First-principles data

tetragonal Ag2GeNiSe4 (I-4, tetragonal), ferromagnetic / OFR2 / N(E) within ~0.4 eV of EF: 0.562 states/eV per atom / spin polarization P close to the Fermi level: -24.79 % / maximum spin magnetic moment on a single atom: 0.787 Bohr magnetons
Ag2BiF8 (C2/m) / r2SCAN+D3(BJ) / N(E) within ~0.4 eV of EF: 0.354 states/eV per atom